Calculated properties

We ran r²SCAN+rVV10 on antipolar orthorhombic ZrO2 (space group Pbca) in which lanthanum and cerium substitute for 12.5% and 6.25% of the cations, respectively, and 3.12% of the oxygen sites are left empty to compensate (cell and ions relaxed to zero stress, single Zr26La4Ce2O62 SQS cell) (remark: not checked against measurements; the polar phase is strongly distorted; the antipolar phase is strongly distorted) and found that its energy relative to the polar Pca21 phase is 5.5 meV per formula unit.

We ran RPBE//rev-vdW-DF2 on the elementary step CH2CHCHC* + * → CHCHCHC* + H* on Ru(0001) (remark: not checked against measurements) and found that its reaction energy (each species adsorbed separately) is -0.32 eV.

When gaseous Mo(tBu)F5 (name: (tert-butyl)pentafluoromolybdenum) is calculated with ωB97M-V//ωB97X-D3(BJ), the C 2p share of the orbital emptied by vertical ionization is 38 %, the Mo 4d share of the orbital emptied by vertical ionization is 28 %, the F 2p share of the orbital emptied by vertical ionization is 16 %, the H 1s share of the orbital emptied by vertical ionization is 12 % and the root-mean-square radius of the orbital emptied by vertical ionization is 1.9 Å.

We ran PBEsol on Pca2₁ HfO2 with 6.25% Y on cation sites, compensated by vacancies on 1.56% of O sites ((111) film, +3% epitaxial strain, one Hf30Y2O63 SQS supercell) (remark: not checked against measurements) and found that its lattice constant a is 5.305 Å, its lattice constant b is 5.102 Å and its lattice constant c is 5.115 Å.

We ran HSE06 on amorphous In2O3 containing an O_i defect (at a site where it rests at charge 0 as a peroxide ion, with O bonded to In at 2.23 Å, In at 2.31 Å, In at 2.49 Å, and O bonded to In at 2.16 Å, In at 2.43 Å, Fermi level at the conduction band minimum, against ½O2) (remark: a learned potential made the glass; not checked against measurements, and a related check on crystals missed; one site in one model) and found that its formation energy (charge 0) is 1.12 eV and its formation energy (charge -2) is 0.26 eV.

We ran harmonic transition-state theory on RPBE//rev-vdW-DF2 on the reaction Al(N(CH3)2)2Cl* → Al(N(CH3)2)Cl* + N(CH3)2* on Al/Sc-terminated Al3Sc(111) and found that its log10 of the forward rate constant in s⁻¹ (200 °C) is 5.8, its log10 of the forward rate constant in s⁻¹ (300 °C) is 7.1, its log10 of the forward rate constant in s⁻¹ (400 °C) is 8.0, its log10 of the backward rate constant in s⁻¹ (300 °C, per site at unit coverages) is 5.6 and its log10 of the reaction probability per collision from the gas (300 °C) is -7.8.

We ran PBE0-D3(BJ)/SMD//B3LYP-D4 with no outer waters and a literature proton hydration energy on the aqueous half-reaction [RuO2F2(H2O)] + H2O + 2 e⁻ ⇌ [RuF2(OH)4]²⁻ (remark: the same calculation in ωB97M-V/SMD missed its lab check; the method's mean absolute error on like measurements is 0.38 V) and found that its standard reduction potential vs SHE is 0.81 V.

We ran r²SCAN on r²SCAN+rVV10 geometries on Al in place of Hf paired with a vacancy of O at the 180° domain wall on (010) in polar orthorhombic (Pca21) Hf0.5Zr0.5O2 (with the tetragonal pattern kept and the polar layers in register, cations ordered in planes that alternate along c, charge +1, defect at (0, 0, 0) and (0.25, -0.25, -0.25) of the non-polar parent's cell, 3-fold O site, one defect per 53 Å² of wall, wall moving with oxygen staying in its cation tetrahedron) (remark: not checked against measurements; the wall slides freely from some places; uncorrected for its images' field, which can attract the wall) and found that its highest overall climb for the wall to pass the defect (easier direction) is 0.473 eV and its highest overall climb for the wall to pass the defect (harder direction) is 0.607 eV.

We ran LDA on TiO2 in the anatase structure ((001) film clamped to the lattice of SrRuO3, space group P41212, the ideal anatase cell's axes a ≤ b) (remark: the same calculation in PBEsol on the r2SCAN+rVV10 structure missed its lab check) and found that its optical permittivity along a is 6.82, its optical permittivity along b is 6.82 and its optical permittivity along c is 6.47.

We ran rev-vdW-DF2 on the dissociation of adsorbed CNH into adsorbed CN and H on the Si/Ti-terminated Ti5Si3(0001) surface (remark: the program warned about an electronic state) and found that its N-H distance in the transition state (breaking bond) is 1.36 Å, its magnitude of the transition state's imaginary frequency (rigid slab) is 930 cm-1, its net Bader charge on the adsorbate in the transition state is -1.42 e and its zero-point correction to the forward barrier is -0.19 eV.

When an O atom (bonded to 3 Ga; 2.73 Å from the defect) at an O vacancy holding one H (charge +1; as H on metal; the missing O was bonded to 1 In and 2 Ga; nearest metals Ga at 1.7 Å, In at 2.2 Å, Ga at 2.5 Å, Zn at 3.0 Å and Ga at 3.5 Å) in InGaZnO4 (amorphous, low density, 5.53 g/cm³) is calculated with LAK on r²SCAN geometries (remark: such values missed their lab check; a learned potential made the glass), the quadrupole coupling C_Q of ¹⁷O is 4.58 MHz.

When a zero-bias MIM junction of FE Hf0.5Zr0.5O2(001) (Pca2_1) with Mo(110) on both sides (8 cation planes thick, ordered alloy, bcc Mo strained to fit the film, abrupt single-domain model, polarization counted from cubic fluorite, with Ta in place of all the outermost cations and 1/2 O added for each outermost cation at its top interface, polarized toward the top interface, planes counted from the interface that the polarization points away from) is calculated with r²SCAN+rVV10 (remark: not checked against measurements), the density of states at the Fermi level in cation plane 1 is 0.088 per eV per cation, the density of states at the Fermi level in cation plane 2 is 0.0056 per eV per cation, the density of states at the Fermi level in cation plane 3 is 0.00028 per eV per cation, the density of states at the Fermi level in cation plane 4 is 2.7e-05 per eV per cation, the density of states at the Fermi level in cation plane 5 is 7.9e-05 per eV per cation and the density of states at the Fermi level in cation plane 6 is 0.00084 per eV per cation.

We ran ωB97M-V//r²SCAN+rVV10 on bis(cyclopentadienyl)dimethylhafnium adsorbed on a full inhibitor layer of acetic acid (bound by AcOH + OH* → C2H3O2* + H2O; 6.7 per nm²), less one molecule per cell, on a-HfO2 with an OH site density of 6.7 sites/nm² (slab cell with a surface area of 1.19 nm²) (remark: not checked against measurements; one patch of a glass that a learned potential made) and found that its molecular adsorption energy (negative if bound) is -0.86 eV.

When the reaction Si2H6(g) + Cl* → SiH3* + SiH3Cl(g) (exchange with a surface group; the two bonds swap partners) at a surface Si atom that is rebonded to a step on stepped Si(001)-2x1:Cl surface, SB steps, rebonded edge structure (lateral cell area of 4.73 nm²) is calculated with HSE06-D3(BJ)//r²SCAN+rVV10 with a CCSD(T) cluster correction (remark: not checked against measurements), the adsorption energy before reaction (negative if bound) is -0.37 eV.

When the etch step ClF3(g) → ClF (on 1 Pt) + 2 F (each on 1 Pt) (ClF3 breaking its Cl-F bond) on Pt(111) at zero adsorbate coverage (A = 1.07 nm² per surface cell) is calculated with r²SCAN+rVV10 (remark: not checked against measurements; no saddle was found), the activation barrier (from the start of the path) is 0.00 eV.

When the C_N–O_i pair in β-Si3N4 (charge +2, spin 1/2, on the N site with 3 Si at a mean 1.73 Å, about C1 symmetry, nucleus: Si with 3 N at 1.67 to 1.70 Å and 1 O at 1.78 Å, 2.62 Å from the atom with the most spin) is calculated with DD-PBE0 on HSE06 geometries, the net spin on the atom (in its Voronoi cell) is 0.011 electrons.

We ran rev-vdW-DF2 on a single Ni adatom on monolayer h-BN (non-reacted adsorption configuration) (remark: the same calculation in r2SCAN+rVV10 missed its lab check; the program warned about an electronic state) and found that its binding energy against the free atom (positive if bound) is 1.14 eV.

When a Si atom (bonded to 4 O at 1.60 to 1.66 Å; 2.4 Å into the amorphous SiO2 from the SiO2/Al2O3 interface nearest the channel's upper face) in a stack of Al2O3/SiO2 on Si(001) is calculated with HSE06 ΔSCF (remark: atoms' shifts narrowly missed their lab check; one small model of the interface; the frozen core made Si's shifts 12% too large in test molecules; includes this model's interface dipole), the core-level Si 2p binding-energy shift (relative to the mean line inside the Si) is 3.59 eV.

We ran rev-vdW-DF2//r²SCAN+rVV10 on the etch step *CuI + *I → CuI2(g) (the Cu is an adatom, and takes I from the terrace) on Cu(100) with 1.0×10¹⁴ I/cm² on its terrace (A = 1.01 nm² per surface cell) (remark: not checked against measurements; a higher saddle may lie on the way; its electronic state is in doubt; the open-shell product is less sure) and found that its overall barrier (largest rise from any state to a later one, desorption included) is 3.77 eV.

We ran RPBE//rev-vdW-DF2 on the reaction Mo((CH3)3CN)2(N(CH3)2)2* → Mo((CH3)3CN)2(CH3NCH2)(N(CH3)2)* + H* on Mo(110) precovered with 2.3 (CH3)3CN per nm² (lateral cell area: 1.75 nm²) (remark: the reactant is unbound in this method, so this means little) and found that its activation barrier from the adsorbed reactant is 0.55 eV.

When the gas-phase reaction [GaMe2(NH2)]2 → 2 GaMe2(NH2) is calculated with CCSD(T)//PBE0-D3(BJ) (remark: not checked against measurements), the dissociation enthalpy at 298 K is 190.7 kJ/mol.

When wurtzite AlN co-doped with Be (25% of cation sites) and Sn (25% of cation sites) (cell and ions relaxed to zero stress, single Al24Be12Sn12N48 SQS cell) is calculated with r²SCAN+rVV10, the mean Bader charge of Al is 2.49 e, the mean Bader charge of Be is 1.73 e, the mean Bader charge of Sn is 2.03 e and the mean Bader charge of N is -2.19 e.

When ScCoB4 in Pbam (r2SCAN structure, axes c < a < b) is calculated with PBEsol, the ballistic conductance per area (across the (111) plane) is 0.408 ×10¹⁵ S/m².

We ran RPBE-D3//r²SCAN+rVV10 on HfBr4 adsorbed on dried amorphous SiO2, with strained, exposed Si and 1.4 free OH per nm² (coverage 0.69 per nm², intact) (remark: the same calculation in r2SCAN+rVV10 missed its lab check; one small patch, and a learned potential made the glass; the surface is metastable, as it has a lower form; at best metastable, as a reacted form is lower in r2SCAN+rVV10) and found that its adsorption energy (negative if bound) is -0.95 eV.

When a free-standing (101) film of 6 cation layers cut from tetragonal (P42/nmc) HfO2 (indexed on a 3.6 × 3.6 × 5.2 Å cell, bare, doped with 2 Dy for Hf and 1 O vacancy per 45 Å² cell, dopants in the middle layers) is calculated with r²SCAN on r²SCAN+rVV10 geometries (remark: not checked against measurements; the doped film is only metastable), the solution energy (taking up bixbyite Dy2O3 and giving off monoclinic HfO2) is -0.219 eV per Dy and the magnitude of the change on doping in the vacuum-level step is 0.41 eV.

We ran rev-vdW-DF2//r²SCAN+rVV10 on the reaction WF6 → WF6* (between the inhibitors) at a full inhibitor layer of butanethiol (bound by BuSH → C4H9S* + ½ H2; 5.6 per nm²), less one molecule per cell, on bare TiN(100) surface (slab cell with a surface area of 1.78 nm²) (remark: not checked against measurements; the inhibitors move aside, over an unknown barrier; the reference layer relaxed to a lower form; the top may be a constrained point on the way into the layer) and found that its transition-state energy (relative to the separated reactants) is -0.26 eV and its activation barrier (from the adsorbed state) is 0.22 eV.

We ran RPBE ΔSCF on r²SCAN+rVV10 geometries on a surface Si atom (bonded to 3 Co and 3 Si, and to C of the adsorbate; level with the adsorbate-free surface's top heavy atom) beside reacted AlMe2Cl (split into CH3AlCl (on Co and Si) and CH3 (on Si)) on clean CoSi2(111) surface with Si–Co–Si trilayer termination (at a coverage of 0.91/nm²) (remark: its lab check passed, but had no case like this; other products may be lower) and found that its core-level Si 2p3/2 binding energy (from the Fermi level, calibrated to one measured line) is 99.09 eV and its core-level Si 2p3/2 binding-energy shift (relative to the substrate's own line) is -0.40 eV.

When gaseous GeF4(PMe3)⁻ (doublet, in loosely held pieces, anion of: tetrafluoro(trimethylphosphine)germanium) is calculated with ωB97X-D3(BJ), the Hirshfeld charge on the Ge atom is 0.36 e, the least positive Hirshfeld charge on one F atom is -0.34 e, the most positive Hirshfeld charge on one F atom is -0.29 e, the Hirshfeld spin population on the Ge atom is 0.62, the lowest Hirshfeld spin population on one F atom is 0.04 and the highest Hirshfeld spin population on one F atom is 0.15.

When the gas-phase dissociative electron attachment e⁻ + Si2F6 → SiF3⁻ + SiF3 (parent molecule: hexafluorodisilane) is calculated with r²SCAN-D4//ωB97X-D3(BJ) (remark: not checked against measurements), the thermochemical threshold energy at 0 K is 1.24 eV.

We ran PBEsol on LiCu2Sn in P63/mmc (r2SCAN structure) and found that its product ρλ of resistivity and mean free path (constant mean free path, along a) is 13.7 ×10⁻¹⁶ Ω m², its product ρλ of resistivity and mean free path (constant mean free path, along c) is 12.6 ×10⁻¹⁶ Ω m² and its product ρλ of resistivity and mean free path (constant mean free path, from the conductivity's mean over directions) is 13.4 ×10⁻¹⁶ Ω m².

When interstitial C at the coincidence interface of NiAl(110) with two sheets of graphene (one solute atom per 1.04 nm², matched at 9:20 surface cells, rotated by 30°, graphene strained by 0.8% and -1.2%) is calculated with r²SCAN+rVV10 (remark: the same calculation in r2SCAN missed its lab check; an idealized interface, with no sites tried inside the graphene; may not be fully relaxed), the Rice-Wang change in the work of separation per solute atom (negative if embrittling) (solute on the NiAl fracture surface) is 0.05 eV and the change in the work of separation per area (solute on the NiAl fracture surface) is 0.01 J/m².

We ran r2SCAN on a Zn atom (bonded to 4 O; 2.54 Å from the defect) at interstitial H (charge -1; as a hydroxyl; nearest metals Zn at 2.3 Å, Zn at 2.4 Å, Zn at 2.5 Å, Zn at 2.7 Å and Zn at 2.9 Å) in amorphous In-Zn-O with In:Zn = 1:3 (remark: such values missed their lab check; a learned potential made the glass; it may ionize in a larger cell; metals trap two of the electrons, and in HSE06 such forms are almost never as stable as charge +1; includes a lasting rearrangement of the glass) and found that its quadrupole coupling C_Q of ⁶⁷Zn is -19.9 MHz and its field-gradient asymmetry η is 0.76.